Computed values

- amorphous In-Ga-Zn oxide (In:Ga:Zn = 1:3:6), O atom (bonded to 1 In, 1 Ga and 1 Zn; 2.98 Å from the defect) at an O vacancy holding one H (charge +1; as H on metal; the missing O was bonded to 1 Ga and 3 Zn; nearest metals Ga at 1.7 Å, Zn at 2.0 Å, Zn at 2.1 Å, Zn at 2.6 Å and Zn at 3.4 Å): LAK on r2SCAN geometries (remark: such values missed their lab check; a learned potential made the glass) quadrupole coupling C_Q of ¹⁷O 4.59 MHz
- amorphous In-Ga oxide (In:Ga = 1:2), O atom (bonded to 3 Ga at 1.85 to 1.94 Å), defect-free, quenched sample 3: r2SCAN with semicore states (remark: such values missed their lab check; a learned potential made the glass) quadrupole coupling C_Q of ¹⁷O 6.61 MHz
- amorphous phase of In-Ga-Zn-O with 2:1:1 cation stoichiometry, O atom (bonded to 2 In and 1 Ga at 1.86 to 2.19 Å), undefected host, quenched structure no. 8: LAK on r2SCAN geometries (remark: such values missed their lab check; a learned potential made the glass) quadrupole coupling C_Q of ¹⁷O 3.26 MHz
- amorphous In-Ga-Zn oxide (In:Ga:Zn = 2:3:1), O atom (bonded to 1 In and 2 Ga at 1.80 to 2.19 Å), defect-free, quenched sample 4: r2SCAN with semicore states (remark: such values missed their lab check; a learned potential made the glass) quadrupole coupling C_Q of ¹⁷O 5.61 MHz
- amorphous In-Zn-O with In:Zn = 1:1, O atom (bonded to 1 In and 3 Zn at 1.86 to 2.09 Å), undefected host, quenched structure no. 6: r2SCAN with semicore states (remark: such values missed their lab check; a learned potential made the glass) quadrupole coupling C_Q of ¹⁷O 1.36 MHz
- amorphous In-Zn-O with In:Zn = 1:2, O atom (bonded to 1 In and 3 Zn at 1.96 to 2.18 Å), undefected host, quenched structure no. 4: r2SCAN with semicore states (remark: such values missed their lab check; a learned potential made the glass) quadrupole coupling C_Q of ¹⁷O -2.14 MHz
- amorphous Ga-Zn-O with Ga:Zn = 1:1, O atom (bonded to 2 Ga and 2 Zn at 1.84 to 2.20 Å), undefected host, quenched structure no. 7: LAK on r2SCAN geometries (remark: such values missed their lab check; a learned potential made the glass; the sign means little, as η is near 1) quadrupole coupling C_Q of ¹⁷O 2.71 MHz
- amorphous In-Ga-O with In:Ga = 1:1, O atom (neighbours Ga at 1.85 Å (which has 4 O), In at 2.10 Å (5 O), In at 2.18 Å (6 O); 3.98 Å from the defect) at an O vacancy (charge +2; the missing O was bonded to 3 Ga; nearest metals Ga at 2.0 Å, Ga at 2.2 Å, Ga at 2.3 Å, Ga at 3.2 Å and In at 3.5 Å): DFT-r2SCAN (remark: such values missed their lab check; a learned potential made the glass) quadrupole coupling C_Q of ¹⁷O 6.37 MHz, field-gradient asymmetry η 0.36
- amorphous Ga2O3, O atom (bonded to 3 Ga; 3.68 Å from the defect) (the higher in coupling of 2 such) at an O vacancy holding two H (charge 0; as two H on metals; the missing O was bonded to 3 Ga; nearest metals Ga at 1.9 Å, Ga at 2.2 Å, Ga at 2.6 Å, Ga at 2.7 Å and Ga at 2.9 Å): HSE06 on r2SCAN geometries (remark: such values missed their lab check; a learned potential made the glass) quadrupole coupling C_Q of ¹⁷O 7.24 MHz
- amorphous In-Zn-O with In:Zn = 5:1, O atom (bonded to 4 In at 2.18 to 2.38 Å), undefected host, quenched structure no. 6: LAK on r2SCAN geometries (remark: such values missed their lab check; a learned potential made the glass) quadrupole coupling C_Q of ¹⁷O -1.78 MHz
- amorphous In-Ga-Zn oxide (In:Ga:Zn = 3:1:1), O atom (bonded to 3 In and 1 Ga; 2.68 Å from the defect) at an O vacancy holding two H (charge 0; as two H on metals; the missing O was bonded to 4 In; nearest metals In at 2.1 Å, In at 2.2 Å, In at 2.4 Å, In at 2.6 Å and In at 3.8 Å): DFT-r2SCAN (remark: such values missed their lab check; a learned potential made the glass; the structure isn't a minimum in HSE06) quadrupole coupling C_Q of ¹⁷O -3.28 MHz, field-gradient asymmetry η 0.64
- amorphous In-Ga-O with In:Ga = 3:1, O atom (bonded to 3 In and 1 Ga at 1.88 to 2.30 Å), undefected host, quenched structure no. 8: LAK on r2SCAN geometries (remark: such values missed their lab check; a learned potential made the glass) quadrupole coupling C_Q of ¹⁷O -2.22 MHz
- amorphous In-Zn-O with In:Zn = 1:5, O atom (bonded to 1 In and 3 Zn at 1.93 to 2.23 Å), undefected host, quenched structure no. 5: LAK on r2SCAN geometries (remark: such values missed their lab check; a learned potential made the glass) quadrupole coupling C_Q of ¹⁷O 1.72 MHz
- amorphous phase of In-Ga-Zn-O with 1:2:1 cation stoichiometry, O atom (bonded to 2 In, 1 Ga and 1 Zn at 1.89 to 2.27 Å), undefected host, quenched structure no. 6: LAK on r2SCAN geometries (remark: such values missed their lab check; a learned potential made the glass) quadrupole coupling C_Q of ¹⁷O 1.39 MHz
- amorphous Ga-Zn oxide (Ga:Zn = 2:1), O atom (bonded to 2 Ga and 1 Zn; 2.88 Å from the defect) at an O vacancy holding one H (charge +1; as H on metal; the missing O was bonded to 2 Ga and 1 Zn; nearest metals Ga at 1.7 Å, Zn at 2.0 Å, Ga at 2.5 Å, Zn at 2.9 Å and Ga at 3.1 Å): HSE06 on r2SCAN geometries (remark: such values missed their lab check; a learned potential made the glass; includes a lasting rearrangement of the glass) quadrupole coupling C_Q of ¹⁷O 6.21 MHz
- amorphous phase of In-Ga-Zn-O with 5:1:6 cation stoichiometry, O atom (bonded to 3 In and 1 Zn; 2.86 Å from the defect) at an O vacancy with one H 2.7 Å away (charge -1; as H on metal; the missing O was bonded to 1 In and 3 Zn; the metals nearest to the vacant site are Zn at 1.6 Å, Zn at 1.8 Å, In at 2.0 Å, Zn at 2.2 Å and Zn at 3.1 Å): LAK on r2SCAN geometries (remark: such values missed their lab check; a learned potential made the glass; it may ionize in a larger cell; metals trap two of the electrons, and in HSE06 such forms are almost never as stable as charge +1; the sign means little, as η is near 1) quadrupole coupling C_Q of ¹⁷O -1.16 MHz
- amorphous In2O3, O atom (bonded to 3 In; to 4 In without the defect; 1.62 Å from the defect) at interstitial H (charge -1; as a hydroxyl; nearest metals In at 2.6 Å, In at 2.7 Å, In at 2.7 Å, In at 2.8 Å and In at 2.9 Å): DFT-r2SCAN (remark: such values missed their lab check; a learned potential made the glass; it may ionize in a larger cell; metals trap two of the electrons, and in HSE06 such forms are almost never as stable as charge +1; includes a lasting rearrangement of the glass) quadrupole coupling C_Q of ¹⁷O 3.77 MHz, field-gradient asymmetry η 0.86
- amorphous In-Zn-O with In:Zn = 2:1, O atom (neighbours Zn at 1.90 Å (which has 4 O), Zn at 2.08 Å (4 O), In at 2.17 Å (5 O), In at 2.47 Å (5 O); 2.8 Å from the defect) at interstitial H (charge -1; as H on metal; nearest metals In at 1.9 Å, In at 2.0 Å, Zn at 2.9 Å, In at 3.1 Å and In at 3.1 Å): LAK on r2SCAN geometries (remark: such values missed their lab check; a learned potential made the glass; usually not the lowest form at this charge) quadrupole coupling C_Q of ¹⁷O 2.53 MHz, field-gradient asymmetry η 0.43
- amorphous In-Ga-O with In:Ga = 2:1, O atom (bonded to 1 In and 3 Ga; 3.78 Å from the defect) at interstitial H (charge -1; as H on metal; nearest metals In at 1.8 Å, In at 1.8 Å, Ga at 3.0 Å, Ga at 3.1 Å and In at 3.3 Å): LAK on r2SCAN geometries (remark: such values missed their lab check; a learned potential made the glass; usually not the lowest form at this charge; the sign means little, as η is near 1) quadrupole coupling C_Q of ¹⁷O 1.94 MHz
- amorphous Ga-Zn-O with Ga:Zn = 1:2, O atom (bonded to 1 Ga and 2 Zn; to 1 Ga and 3 Zn without the defect; 3.46 Å from the defect) at an O vacancy holding two H (charge 0; as two H on metals; the missing O was bonded to 1 Ga and 3 Zn; nearest metals Zn at 2.0 Å, Ga at 2.2 Å, Zn at 2.3 Å, Zn at 2.3 Å and Ga at 3.3 Å): LAK on r2SCAN geometries (remark: such values missed their lab check; a learned potential made the glass) quadrupole coupling C_Q of ¹⁷O -2.38 MHz
- amorphous phase of In-Ga-Zn-O with 3:2:1 cation stoichiometry, O atom (bonded to 1 Ga and 2 Zn; 3.10 Å from the defect) at an O vacancy holding one H (charge -1; as H on metal; the missing O was bonded to 1 In, 1 Ga and 1 Zn; nearest metals In at 1.9 Å, Ga at 2.0 Å, Zn at 2.4 Å, In at 2.5 Å and Ga at 3.0 Å): DFT-r2SCAN (remark: such values missed their lab check; a learned potential made the glass; it may ionize in a larger cell; metals trap two of the electrons, and in HSE06 such forms are almost never as stable as charge +1; includes a lasting rearrangement of the glass) quadrupole coupling C_Q of ¹⁷O 4.13 MHz, field-gradient asymmetry η 0.39
- amorphous In-Ga-O with In:Ga = 1:5, O atom (bonded to 1 In and 2 Ga; 2.71 Å from the defect) at interstitial H (charge -1; as a hydroxyl; nearest metals Ga at 2.6 Å, Ga at 2.6 Å, Ga at 2.8 Å, Ga at 2.8 Å and In at 3.0 Å): LAK on r2SCAN geometries (remark: such values missed their lab check; a learned potential made the glass; the structure isn't a minimum in HSE06; metals trap two of the electrons, and in HSE06 such forms are almost never as stable as charge +1; includes a lasting rearrangement of the glass) quadrupole coupling C_Q of ¹⁷O -4.29 MHz
- amorphous In-Ga-Zn oxide (In:Ga:Zn = 1:4:1), O atom (bonded to 1 In, 1 Ga and 2 Zn; 3.93 Å from the defect) at interstitial H (charge -1; as H on metal; nearest metals Ga at 1.6 Å, Ga at 1.8 Å, Zn at 2.8 Å, Ga at 3.1 Å and In at 3.2 Å): HSE06 on r2SCAN geometries (remark: such values missed their lab check; a learned potential made the glass; usually not the lowest form at this charge) quadrupole coupling C_Q of ¹⁷O 3.46 MHz
- amorphous InGaZnO4 with a low mass density of 5.53 g cm⁻³, O atom (bonded to 2 In and 1 Ga; 3.78 Å from the defect) at an O vacancy with one H 2.5 Å away (charge -1; as H on metal; the missing O was bonded to 4 In; the metals nearest to the vacant site are In at 1.9 Å, In at 2.0 Å, In at 2.5 Å, In at 2.7 Å and Ga at 3.6 Å): HSE06 on r2SCAN geometries (remark: such values missed their lab check; a learned potential made the glass; metals trap two of the electrons, and in HSE06 such forms are almost never as stable as charge +1; includes a lasting rearrangement of the glass) quadrupole coupling C_Q of ¹⁷O 5.38 MHz